DFT results

| formula | symmetry | case | method | remark | electron affinity [eV] | experiment |
|---|---|---|---|---|---|---|
| Ba₂PtH₆(110) slab | Cmce, orthorhombic | film thickness 10.9 Å | AM05 | - | 1.37 | - |
| ZrSSe | P3m1, trigonal | atomically thin sheet, number of layers: 3 | HSE06@PBE | - | 4.81 | - |
| Sn3S4Se2 | - | neutral Se-on-S antisite (site 3 of 4) in a sheet, 27-atom cell | PBEsol | doubtful | 5.12 | - |
| wurtzite MgO(101̄0) slab | - | film thickness 5.7 Å | TPSS | - | 2.43 | MgO (Fm-3m): electron affinity = 1 eV |